| Compound | Symmetry | Functional | Result |
|---|---|---|---|
| Br4 H1 V1 | C2/c, #15 | r²SCAN+U+rVV10 | electron mass within layers 7.0 m_e; electron density of states mass 9.0 m_e; effective density of conduction states at 300 K 6.8e+20 per cm³; distance to the next conduction band of its spin 0.00 eV; distance to the conduction bottom of the other spin 1.29 eV; hole mass 2.3 m_e |
| Au4 Cu5 Zn1 | C2/m, #12 | r²SCAN | mean Bader basin volume (Cu) 11.5 Å³; mean Bader basin volume (Au) 18.3 Å³; mean Bader basin volume (Zn) 11.3 Å³ |
| ScNbPd2Sn2 | Pmn21 | r²SCAN | bulk modulus 126 GPa |
| Mn1 S6 Ti3 | P-31c, #163 | r²SCAN | magnetisation 0.20 T; spin polarisation at Fermi level -66 % |
| HfCo4B4 | P42/n | r²SCAN | density 9.26 g/cm³ |
| Ta6CoGa2 | P-62m | r²SCAN | electrons per atom (filled shells, Ta 5d) 4.0; band centre from the Fermi level (filled shells, Ta 5d) -2.21 eV; electrons per atom (filled shells, Co 3d) 7.8; band centre from the Fermi level (filled shells, Co 3d) -2.59 eV; electrons per atom (filled shells, Ga 4s) 1.1; band centre from the Fermi level (filled shells, Ga 4s) -7.31 eV |
| Sb1 Sc6 Se4 | Cmcm, #63 | r²SCAN | mean Bader charge (Sc) 1.42 e; mean Bader charge (Sb) -2.22 e; mean Bader charge (Se) -1.58 e |
| thallous arsenate | P6_3, #173 | r²SCAN | distance to the next valence band 0.02 eV |
| Au2 Fe1 La5 | Pbam, #55 | r²SCAN | net magnetic moment 0.00 μB/atom |
| Al8 La3 Sr1 | P3m1, #156 | r²SCAN | electrons per atom (filled shells, La 5d) 2.4; band centre from the Fermi level (filled shells, La 5d) -1.96 eV; electrons per atom (filled shells, La 4f) 0.2; band centre from the Fermi level (filled shells, La 4f) -1.27 eV; electrons per atom (filled shells, Al 3p) 2.1; band centre from the Fermi level (filled shells, Al 3p) -2.65 eV |
| Co1 Hf2 P1 | P2_1/m, #11 | r²SCAN | electrons per atom (filled shells, Hf 5d) 3.1; band centre from the Fermi level (filled shells, Hf 5d) -2.39 eV; electrons per atom (filled shells, Co 3d) 7.9; band centre from the Fermi level (filled shells, Co 3d) -1.85 eV; electrons per atom (filled shells, P 3p) 3.8; band centre from the Fermi level (filled shells, P 3p) -4.55 eV |
| Bi2 Sb3 Sc6 Te1 | C2/m, #12 | r²SCAN+rVV10 | interband ε2 (3 eV) 14; interband ε2 (5 eV) 7.4 |
| Nb3AlC2 | P63/mmc | r²SCAN | unscreened plasma energy of free electrons 2.45 eV; least unscreened plasma energy over polarisations 1.94 eV; lowest plasmon 21.89 eV; sunlight absorbed by an opaque piece 44 %; daylight through a 10 nm film 17 %; width of hyperbolic range 0.00 eV |
| Zr6Co2In | Immm | r²SCAN | states at the Fermi level per eV per atom of its element (Zr 4d) 0.94; states at the Fermi level per eV per atom of its element (Co 3d) 0.48; states at the Fermi level per eV per atom of its element (In 5s) 0.014; states at the Fermi level per eV per atom of its element (In 5p) 0.21 |
| C26H24CoF2N8O10 | P-1 | r²SCAN+rVV10 | nearest neighbours (Co–O) 2.06 Å |
| In4 Ir1 La2 Ru1 | Amm2, #38 | r²SCAN | electrons per atom (filled shells, Ir 5d) 8.1; band centre from the Fermi level (filled shells, Ir 5d) -2.55 eV; electrons per atom (filled shells, In 5s) 1.0; band centre from the Fermi level (filled shells, In 5s) -6.14 eV; electrons per atom (filled shells, In 5p) 2.0; band centre from the Fermi level (filled shells, In 5p) -2.87 eV |
| Pd8 Se1 | I4/mmm, #139 | r²SCAN | formation energy -0.02 eV/atom |
| I7 Nb3 Te1 | P3m1, #156 | r²SCAN+rVV10 | electrons per atom (filled shells, I 5p) 5.1; band centre from the valence band top (filled shells, I 5p) -2.97 eV |
| CaGdPd4In2 | P-6m2 | r²SCAN | plasma frequency 4.65 eV; rms Fermi velocity 5.95 ×10⁵ m/s; resistivity times mean free path 14.6 ×10⁻¹⁶ Ω m²; lowest plasma frequency 3.59 eV; highest plasma frequency 5.10 eV; resistivity times mean free path along best axis 12.4 ×10⁻¹⁶ Ω m² |
| inverse Heusler Fe2CrGa | - | r²SCAN | electrons per atom (filled shells, Ga 4p) 2.8; band centre from the Fermi level (filled shells, Ga 4p) -3.46 eV |
| silver bismuthate | C2/m, #12 | r²SCAN | interband ε2 (3 eV) 3.0; interband ε2 (5 eV) 2.3 |
| Ir1 Mg2 Sb1 | P6_3/mmc, #194 | r²SCAN | volume 19.0 Å³/atom |
| Ba5Si3F | I4/mcm | r²SCAN | permittivity at 633 nm (ε1) 3.4; permittivity at 633 nm (ε2) 15 |
| Ag1 Cl6 Hf1 K1 | P-31c, #163 | r²SCAN+rVV10 | formation energy -1.89 eV/atom |